At the r²SCAN level, cubic Ni2NbMg (space group Fm-3m) shows an E_form of -0.1 eV/atom. At the r²SCAN level, YScAu4Zn2 (space group R-3m) shows an E_form of -0.7 eV/atom. According to r²SCAN+rVV10, triclinic C6H6Cl2N4O2 (space group P-1) has an E_form of -0.3 eV/atom. At the r²SCAN+U level, monoclinic VCsF4 (space group P2/c) shows an E_form of -3.2 eV/atom. According to r²SCAN+rVV10, TlSmSnBr6 (space group P312) has an E_form of -1.4 eV/atom. According to r²SCAN, orthorhombic Ag3VO4 (silver orthovanadate) (space group Pmn21) has an E_form of -1.2 eV/atom. According to r²SCAN, cubic BiHf (space group P213) has an E_form of -0.2 eV/atom. At the r²SCAN+rVV10 level, cubic Bi3Ir (space group Im-3) shows an E_form of -0.1 eV/atom. According to r²SCAN, RbBiNb2O7 (space group Pmc21) has an E_form of -2.5 eV/atom. At the r²SCAN level, Na5YMo4O16 (space group I41/a) shows an E_form of -2.4 eV/atom. According to r²SCAN+rVV10, monoclinic PbAg4Cl6 (space group Cm) has an E_form of -0.8 eV/atom. At the r²SCAN level, rhombohedral PuLi7O6 (space group R3) shows an E_form of -2.3 eV/atom. At the r²SCAN level, CeCu2In (space group Fm-3m) shows an E_form of -0.3 eV/atom. At the r²SCAN+rVV10 level, C16H18N2O3S (space group P-1) shows an E_form of -0.2 eV/atom. At the r²SCAN level, cubic GaIrRhTi (space group F-43m) shows an E_form of -0.9 eV/atom. At the r²SCAN level, tetragonal SnIn2Mg6 (space group P42/mnm) shows an E_form of -0.1 eV/atom. At the r²SCAN level, Li2RuO3 (space group C2/m) shows an E_form of -1.7 eV/atom. According to r²SCAN, tetragonal InCoSc2 (space group P4/mmm) has an E_form of -0.5 eV/atom. At the r²SCAN+U level, orthorhombic MnBaO2Cl (space group Cmcm) shows an E_form of -2.6 eV/atom. According to r²SCAN, trigonal AuSbTeO6 (space group P-31c) has an E_form of -0.9 eV/atom. According to r²SCAN+rVV10, orthorhombic Cu3AsTe4 (space group Pmn21) has an E_form of 0.0 eV/atom. According to r²SCAN+U, trigonal Np2CaK3O9 (space group P3m1) has an E_form of -2.7 eV/atom. At the r²SCAN+rVV10 level, Ba6PtS5 (space group C2/m) shows an E_form of -2.1 eV/atom. At the r²SCAN+rVV10 level, monoclinic C8H8Br4 (space group P21/c) shows an E_form of 0.0 eV/atom. At the r²SCAN level, tetragonal AlGa8In2 (space group P4/mmm) shows an E_form of 0.1 eV/atom. At the r²SCAN level, Hf3ZnC2 (space group P63/mmc) shows an E_form of -0.8 eV/atom. At the r²SCAN level, monoclinic Au2PdV (space group P21/m) shows an E_form of -0.2 eV/atom. At the r²SCAN level, SrPbBr2F2 (space group P4mm) shows an E_form of -2.6 eV/atom. According to r²SCAN, tetragonal VCrK2N4 (space group I-4) has an E_form of -0.7 eV/atom. At the r²SCAN level, Sc2NiIr3 (space group R-3m) shows an E_form of -0.8 eV/atom. At the r²SCAN+rVV10 level, triclinic SiOCl2 (space group P-1) shows an E_form of -2.1 eV/atom. At the r²SCAN+rVV10 level, triclinic C14H17N3O4 (space group P-1) shows an E_form of -0.2 eV/atom.